Calculated properties

crystal & symmetry & theory & result \\
\hline
hcp zirconium & - & r2SCAN meta-GGA & superconducting gap variation across the Fermi surface (r2SCAN, SOC-corrected where applicable) 35 %; London magnetic penetration depth of the defect-free crystal (r2SCAN plus any SOC correction) 60 nm; r2SCAN superconducting coherence length in the clean limit, including any spin-orbit correction 298 nm; λ × mean-squared phonon energy from r2SCAN (SOC correction included, if any) 114 meV²; ω_log 12.5 meV \\
Ni3ZnN (nickel zinc nitride) & P6_3/mmc & r2SCAN meta-GGA & superconducting gap variation across the Fermi surface (r2SCAN, SOC-corrected where applicable) 45 %; London magnetic penetration depth of the defect-free crystal (r2SCAN plus any SOC correction) 137 nm; r2SCAN superconducting coherence length in the clean limit, including any spin-orbit correction 5 nm; λ × mean-squared phonon energy from r2SCAN (SOC correction included, if any) 545 meV²; ω_log (r2SCAN, with any SOC correction) 10.1 meV \\
Ti3Nb2C3N2 & P-3m1 & r2SCAN meta-GGA & superconducting gap variation across the Fermi surface (r2SCAN, SOC-corrected where applicable) 36 %; London magnetic penetration depth of the defect-free crystal (r2SCAN plus any SOC correction) 71 nm; r2SCAN superconducting coherence length in the clean limit, including any spin-orbit correction 25 nm; λ × mean-squared phonon energy from r2SCAN (SOC correction included, if any) 1264 meV²; ω_log (r2SCAN, with any SOC correction) 31.0 meV \\
hcp ruthenium & - & r2SCAN meta-GGA & superconducting gap variation across the Fermi surface (r2SCAN, SOC-corrected where applicable) 44 %; London magnetic penetration depth of the defect-free crystal (r2SCAN plus any SOC correction) 27 nm; r2SCAN superconducting coherence length in the clean limit, including any spin-orbit correction 490 nm; λ × mean-squared phonon energy from r2SCAN (SOC correction included, if any) 288 meV²; ω_log 23.7 meV \\
La2ZnO2 (lanthanum zinc oxide) & I4/mmm & r2SCAN meta-GGA & superconducting gap variation across the Fermi surface (r2SCAN, SOC-corrected where applicable) 62 %; London magnetic penetration depth of the defect-free crystal (r2SCAN plus any SOC correction) 75 nm; r2SCAN superconducting coherence length in the clean limit, including any spin-orbit correction 94 nm; λ⟨ω²⟩ 321 meV²; ω_log (r2SCAN, with any SOC correction) 12.3 meV \\
Al4Ba4Ge3Si & P6_3/mmc & r2SCAN meta-GGA & superconducting gap variation across the Fermi surface (r2SCAN, SOC-corrected where applicable) 29 %; London magnetic penetration depth of the defect-free crystal (r2SCAN plus any SOC correction) 82 nm; r2SCAN superconducting coherence length in the clean limit, including any spin-orbit correction 62 nm; λ × mean-squared phonon energy from r2SCAN (SOC correction included, if any) 161 meV²; ω_log (r2SCAN, with any SOC correction) 9.8 meV \\
Ti2MoC2N & R-3m & r2SCAN meta-GGA & superconducting gap variation across the Fermi surface (r2SCAN, SOC-corrected where applicable) 127 %; London magnetic penetration depth of the defect-free crystal (r2SCAN plus any SOC correction) 95 nm; r2SCAN superconducting coherence length in the clean limit, including any spin-orbit correction 193 nm; λ × mean-squared phonon energy from r2SCAN (SOC correction included, if any) 757 meV²; ω_log (r2SCAN, with any SOC correction) 31.2 meV \\
BaLaN4 & C2 & r2SCAN meta-GGA & superconducting gap variation across the Fermi surface (r2SCAN, SOC-corrected where applicable) 46 %; London magnetic penetration depth of the defect-free crystal (r2SCAN plus any SOC correction) 52 nm; r2SCAN superconducting coherence length in the clean limit, including any spin-orbit correction 410 nm; λ × mean-squared phonon energy from r2SCAN (SOC correction included, if any) 820 meV²; ω_log (r2SCAN, with any SOC correction) 22.0 meV; clean-limit depairing current density 9 MA/cm² \\
Ti3NbN4 & Pm-3m & r2SCAN meta-GGA & superconducting gap variation across the Fermi surface (r2SCAN, SOC-corrected where applicable) 43 %; London magnetic penetration depth of the defect-free crystal (r2SCAN plus any SOC correction) 35 nm; r2SCAN superconducting coherence length in the clean limit, including any spin-orbit correction 19 nm; λ × mean-squared phonon energy from r2SCAN (SOC correction included, if any) 1316 meV²; ω_log 24.5 meV \\
CuBe4 intermetallic & P2_1/m & r2SCAN meta-GGA & superconducting gap variation across the Fermi surface (r2SCAN, SOC-corrected where applicable) 60 %; London magnetic penetration depth of the defect-free crystal (r2SCAN plus any SOC correction) 33 nm; r2SCAN superconducting coherence length in the clean limit, including any spin-orbit correction 667 nm; λ × mean-squared phonon energy from r2SCAN (SOC correction included, if any) 1126 meV²; ω_log 40.1 meV \\
B1 scandium monosulfide & - & r2SCAN meta-GGA & superconducting gap variation across the Fermi surface (r2SCAN, SOC-corrected where applicable) 54 %; London magnetic penetration depth of the defect-free crystal (r2SCAN plus any SOC correction) 40 nm; r2SCAN superconducting coherence length in the clean limit, including any spin-orbit correction 62 nm; λ × mean-squared phonon energy from r2SCAN (SOC correction included, if any) 327 meV²; ω_log 16.0 meV \\
CaNb2CN2 & P-3m1 & r2SCAN meta-GGA & superconducting gap variation across the Fermi surface (r2SCAN, SOC-corrected where applicable) 22 %; London magnetic penetration depth of the defect-free crystal (r2SCAN plus any SOC correction) 78 nm; r2SCAN superconducting coherence length in the clean limit, including any spin-orbit correction 39 nm; λ × mean-squared phonon energy from r2SCAN (SOC correction included, if any) 924 meV²; ω_log (r2SCAN, with any SOC correction) 20.8 meV \\